Simulation summary

r2SCAN+rVV10 predicts that a surface O atom (bonded to 3 Ir, and to Sn of the adsorbate; level with the adsorbate-free surface's top heavy atom) beside intact adsorbed Sn(NMe2)4 on Ir(111), with a quarter layer of O in fcc hollows (2×2) (coverage 0.98 per nm²) (remark: partly dissociated, with a bond stretched by over 18%) has a shortest O–Ir bond of 2.03 Å, a longest O-Ir bond distance of 2.13 Å and an O–Sn bond length to the adsorbate of 2.40 Å.